## unsupported 6-cation-layer (001) slab cleaved from ferroelectric o-ZrO2 (Pca21), polar axis along c, uptake of 1 H2O per face per 27 Å² cell, face polarity as cut
r2SCAN on r2SCAN+rVV10 geometries results
remark: not checked against measurements; the film left that phase as it relaxed, and what it became depends on the search
slab energy in excess of the bulk crystal and free H2O at 0 K, divided by the total area of both surfaces: 0.472 J/m^2
formation energy relative to monoclinic P21/c bulk and gas-phase H2O at 0 K: 181.2 meV per cation

## unsupported 5-cation-layer (111) slab cleaved from ferroelectric o-HfO2 (Pca21), polar c axis, OH⁻ groups added to the positive face and H⁺ ions to the negative face, 2 of each per 45 Å² surface cell
one-shot HSE06 on r2SCAN+rVV10 orbitals and geometries results
remark: not checked against measurements; includes the effect of the field from its faces' net charge
slab energy in excess of the bulk crystal and free H2O at 0 K, divided by the total area of both surfaces: 0.810 J/m^2
formation energy relative to monoclinic P21/c bulk and gas-phase H2O at 0 K: 299.0 meV per cation
total-energy change per pair of compensating surface charges, relative to the bare film, with H2O consumed (negative if favored): -1.533 eV